Computed values

[DFT-r2SCAN] Ba2 Bi1 Cd1 O6 (space group Fm-3m): E_f = -1.8 eV/atom
[DFT-HSE06] wurtzite AlN, temperature: 300: lattice thermal conductivity along the c axis at 300 K (BTE, HSE06) = 312.25 W m-1 K-1; vs expt.: thermal conductivity = 170 W/(m K) (manufacturer's data)
[DFT-PBEsol] Cs6HgTl6Ge6 (space group R-3): magnetization M = 0.0 Bohr magnetons per atom
[DFT-PBEsol] I1 In2 Rb2 Sb2 (space group I4/mmm): atomic volume = 39 Å^3/atom
[r²SCAN+rVV10] Te4 Tl2 Zn3 (space group Ibam), (123) surface plane: surface energy per unit area = 0.3 J/m2
[r²SCAN+U] O3 Tl2 V1 (space group Pm): crystal density = 7.25 g/cm^3, ΔE vs. competing phases = 46 meV per atom
[r²SCAN+rVV10] Cs1 O2 Y1 (space group R-3m): crystal density = 5.77 g/cm^3, ΔE vs. competing phases = -57 meV per atom, cohesive energy = 5.67 eV/atom
[r²SCAN+U] GeW2O6 (space group P42/mnm): magnetization M = 0.0 Bohr magnetons per atom